1. the product complex of the gas-phase protolysis Ir(acac)(CO)2 + HBr → IrBr(CO)2 + Hacac, singlet; Hacac: acetylacetone (enol), acac: acetylacetonate: ωB97X-D3(BJ) length of the Ir–O bond that is cleaved in the reaction 2.12 Å, Mayer bond order (MBO) of the Ir–O bond cleaved during the reaction 0.29, length of the H–Br bond that is cleaved in the reaction 4.08 Å, Mayer bond order (MBO) of the H–Br bond cleaved during the reaction 0.00, r(Ir–Br) for the bond made in the reaction 2.46 Å, Mayer bond order of the Ir–Br bond formed in the reaction 0.72